First-principles data

r2SCAN-D4//ωB97X-D3(BJ) run on gas-phase ion-pair formation e⁻ + GeEt2 → GeEt⁺ + C2H5⁻ + e⁻ (remark: not checked against measurements) finished: thermochemical threshold energy at 0 K = 9.66 eV
PBE0-D3(BJ)//ωB97X-D3(BJ) run on gas-phase dissociative ionization e⁻ + Mo(NtBu)2H → Mo(NtBu)H + NtBu⁺ (rearranged) + 2 e⁻ (remark: not checked against measurements; the double hybrid and the other functionals disagree) finished: thermochemical threshold energy at 0 K = 10.56 eV
PBE0-D3(BJ)//ωB97X-D3(BJ) run on gas-phase dissociative electron attachment e⁻ + SiMe(OH)3 → SiMe(OH)2⁻ + OH (remark: not checked against measurements) finished: thermochemical threshold energy at 0 K = 4.65 eV
ωB97M-V//ωB97X-D3(BJ) run on dissociative electron attachment to gas-phase HfF(OH)2 yielding Hf(OH)2⁻ + F (remark: not checked against measurements) finished: thermochemical threshold energy at 0 K = 6.46 eV
PBE0-D3(BJ)//ωB97X-D3(BJ) run on electron-induced dipolar dissociation of gaseous B(OH)2 into B(OH)⁺ and OH⁻ (remark: not checked against measurements) finished: thermochemical threshold energy at 0 K = 12.29 eV
ωB97M-V//ωB97X-D3(BJ) run on the gas-phase dissociative electron attachment e⁻ + AlCl(NH2)2 → AlCl(NH2)⁻ + NH2 (remark: not checked against measurements) finished: thermochemical threshold energy at 0 K = 2.87 eV
r2SCAN-D4//ωB97X-D3(BJ) run on the gas-phase dissociative ionization e⁻ + Ga(NEt2)3 → Ga(NEt2)2⁺ + NEt2 + 2 e⁻ (remark: not checked against measurements) finished: thermochemical threshold energy at 0 K = 8.49 eV
PBE0-D3(BJ)//ωB97X-D3(BJ) run on ion-pair process e⁻ + GeH2(C2H4) → [GeH2]⁻ + [C2H4]⁺ + e⁻ (gas phase) (remark: not checked against measurements) finished: thermochemical threshold energy at 0 K = 9.97 eV
ωB97M-V//ωB97X-D3(BJ) run on gas-phase ion-pair formation e⁻ + MoCp(NH2)2 → Mo(NH2)2⁺ + Cp⁻ + e⁻ (remark: not checked against measurements; a ground state's spin is unsure) finished: thermochemical threshold energy at 0 K = 8.51 eV
ωB97M-V//ωB97X-D3(BJ) run on gas-phase dissociative ionization e⁻ + Rh(CO)(CNMe) → Rh(CO)⁺ + CNMe + 2 e⁻, CNMe: methyl isocyanide (remark: not checked against measurements; unsure, as CCSD(T) disagrees) finished: thermochemical threshold energy at 0 K = 9.34 eV
ωB97M-V//ωB97X-D3(BJ) run on the gas-phase dissociative ionization e⁻ + Si(NEtMe)(OMe)3 → Si(OMe)3⁺ + NEtMe + 2 e⁻ (remark: not checked against measurements) finished: thermochemical threshold energy at 0 K = 10.39 eV
r2SCAN-D4//ωB97X-D3(BJ) run on Cl⁺ fragment ion production via e⁻ + RuClBr2 → RuBr2 + Cl⁺ + 2e⁻ in the gas phase (remark: not checked against measurements) finished: thermochemical threshold energy at 0 K = 15.92 eV